DFT results

An O atom (bonded to 1 In and 2 Ga; 2.98 Å from the defect) at an O vacancy (charge +2; the missing O was bonded to 1 In, 1 Ga and 2 Zn; nearest metals Zn at 2.2 Å, Zn at 2.4 Å, In at 2.4 Å, Ga at 3.0 Å and In at 3.6 Å) in amorphous InGaZnO$_4$ (a-InGaZnO$_4$) was studied in LAK on r2SCAN geometries (remark: such values missed their lab check; a learned potential made the glass; includes a lasting rearrangement of the glass), where its ¹⁷O quadrupole coupling constant (C_Q) equals 4.45 MHz.